{"formula": "YCrO4", "sg": "I41/amd", "xc": "r²SCAN0", "isotropic shear modulus [GPa]": 54.2, "isotropic Young's modulus [GPa]": 145, "isotropic Poisson's ratio": 0.333, "elastic constant C11 [GPa]": 243, "elastic constant C12 [GPa]": 60.6, "elastic constant C13 [GPa]": 93.8}
{"formula": "Sn2P2Se6", "sg": "P2_1/c, no. 14", "case": "on the r2SCAN+rVV10 structure", "xc": "HSE06", "calculated band gap [eV]": 1.71, "measured": "band gap 1.73 eV (single crystal)"}
{"formula": "hexagonal P4O10", "sg": "R3c, no. 161", "xc": "PBEsol", "formation energy [eV/atom]": -2.01, "measured": "formation enthalpy -3009.9 kJ/mol (H (hexagonal))"}
{"formula": "tetragonal TlInSe2", "sg": "I4/mcm, no. 140", "xc": "r²SCAN+D3", "calculated band gap [eV]": 0.97, "measured": "band gap 1.2 eV (indirect)"}